Calculated properties

When the (11-20) rhombohedral In2Ga2PSb3 surface (R-3m, rhombohedral) (d_slab = 4.0 Å) is calculated with PBEsol, the near-Fermi-level density of states (DOS, window half-width ≈ 0.2 eV) is 0.229 states/eV per atom.
When a (001) film of Ta4NbC5 (about 9 Å thick) is calculated with PBEsol (remark: doubtful), the near-Fermi-level density of states (DOS, window half-width ≈ 0.2 eV) is 0.313 states/eV per atom.